Formula; Case; Theory; Remark; Result
HCHO* → HCO* + H* on Ru(0001) at an hfac precoverage of 1.3 nm⁻²; 1.59 nm² cell, hfac: hexafluoroacetylacetonate; r2SCAN+rVV10//rev-vdW-DF2; the same calculation in rev-vdW-DF2 missed its lab check on clean surfaces' barriers; "activation barrier from the adsorbed reactant 0.10 eV; reverse activation barrier from the separately adsorbed products 0.54 eV"
amorphous In-Ga-Zn-O (In:Ga:Zn = 1:3:2); "Ga atom (bonded to 4 O; 3.71 Å from the defect) at an O vacancy (charge 0; the missing O was bonded to 2 Ga and 1 Zn; nearest metals Ga at 1.5 Å, Ga at 1.6 Å, Zn at 1.9 Å, Ga at 3.5 Å and Zn at 3.5 Å)"; HSE06 on r2SCAN geometries; "such values missed their lab check; a learned potential made the glass"; quadrupole coupling C_Q of ⁷¹Ga -19.7 MHz